Calculated properties

A 2D sheet of Zr2S3Se (same cell size and shape as Sn2S3Se) was studied in PBE+SOC, where its E_vac − E_CBM equals 5.25 eV.
Within PBE, SnSiO4 (Cmmm) (on the lattice of TiSiO4) is found to have a static dielectric constant of 11.0.